Computed values

mBEEF predicts that Ru3Pt2NiAl2 in P4/mmm (+5.4% shear strain between [001] and [110]) has a density of states within about 0.2 eV of the Fermi level of 0.925 states/eV per atom.

r²SCAN+rVV10 gives TaRh in P2_1/m, no. 11 a density of states within about 0.2 eV of the Fermi level of 0.612 states/eV per atom and a mean Fermi velocity of 5.011 10⁵ m/s.

HSE06 gives alpha-MoB2 in P6/mmm, no. 191 (+3% equibiaxial strain in (11-20)) a density of states within about 0.2 eV of the Fermi level of 0.432 states/eV per atom, a mean Fermi velocity of 7.243 10⁵ m/s, an energy relative to the unstrained cell of 30.85 meV/atom and a mean in-plane stress, positive in tension of 18.23 GPa.

HISS predicts that GeSe in P6_3/mmc, no. 194 (+2.4% equibiaxial strain in (10-10)) has a density of states within about 0.2 eV of the Fermi level of 0.035 states/eV per atom, an energy relative to the unstrained cell of 8.651 meV/atom and a mean in-plane stress, positive in tension of 2.531 GPa.

PBEsol predicts that BaSrMgGa2Bi4 in Cm, no. 8 (remark: doubtful) has a density of states within about 0.2 eV of the Fermi level of 0.239 states/eV per atom.

HSE06 gives BaSbAs2 in C2/m, no. 12 (sheared by +6.75% between the [010] and [100] axes) a density of states within about 0.2 eV of the Fermi level of 0.021 states/eV per atom.

WC predicts that BaBiO3 in Pm-3m (at 2 GPa) has a density of states within about 0.2 eV of the Fermi level of 0.165 states/eV per atom.

LDA gives Ir4CuPt3 in Fmm2, no. 42 a density of states within about 0.2 eV of the Fermi level of 1.274 states/eV per atom.

r²SCAN+D3(BJ) predicts that AgSb2S4 in R-3m, no. 166 has a density of states within about 0.2 eV of the Fermi level of 0.443 states/eV per atom.

r²SCAN predicts that SrNiZnSi in R3m, no. 160 has a density of states within about 0.2 eV of the Fermi level of 0.533 states/eV per atom and a mean Fermi velocity of 4.893 10⁵ m/s.

OFR2 gives NbTa8 in I4/mmm a density of states within about 0.2 eV of the Fermi level of 1.384 states/eV per atom.

LDA gives gamma-MoC in P-6m2, no. 187 (+0.75% equibiaxial strain in (0001)) a density of states within about 0.2 eV of the Fermi level of 0.211 states/eV per atom, a mean Fermi velocity of 5.782 10⁵ m/s, an energy relative to the unstrained cell of 2.695 meV/atom and a mean in-plane stress, positive in tension of 6.079 GPa.

PBEsol gives RuCoCu2Al6 in P3m1, no. 156 a density of states within about 0.2 eV of the Fermi level of 0.349 states/eV per atom.

r²SCAN predicts that CaIn2 in P63/mmc (+3% biaxial strain in the (11-20) plane) has a density of states within about 0.2 eV of the Fermi level of 0.139 states/eV per atom, an energy relative to the unstrained cell of 12.10 meV/atom and a mean in-plane stress, positive in tension of 2.291 GPa.

vdW-DF2 gives FePt2Pd6 in C2/m, no. 12 (sheared by +3% between the [001] and [010] axes) a density of states within about 0.2 eV of the Fermi level of 1.085 states/eV per atom, a spin polarisation near the Fermi level of -11.57 % and a largest spin moment on one atom of 3.149 μB.

vdW-DF2 predicts that TiMoCo3Al3 in P-4m2, no. 115 has a density of states within about 0.2 eV of the Fermi level of 0.693 states/eV per atom.